rhombohedral rubidium copper fluoride (Rb₆CuF₁₂) (space group R3̄); r²SCAN; spin splitting between the conduction band edges 1.46 eV
monoclinic rubidium rhodium fluoride (Rb₂RhF₈) (space group C2/m); r²SCAN; spin splitting between the conduction band edges 0.00 eV; effective density of states in the valence band at room temperature 2.5e+21 cm^-3